DFT results

tetragonal In2Al3As5 (I-4m2), lattice parameters set to Ga2Al3As5 values | r²SCAN | static dielectric constant: 10.9